Compound; Case; Functional; Remark; E_vac − EF [eV]
SSnTe; atomically thin sheet; GGA-PBE; doubtful; 4.8
Se4TaZr; atomically thin sheet, +1.6% biaxial strain in its plane; GGA-PBE; -; 4.9
TiF3; sheet, -1% biaxial strain in its plane; GGA-PBEsol; -; 4.7
molybdenum diselenide; atomically thin sheet; GGA-PBE; -; 5.0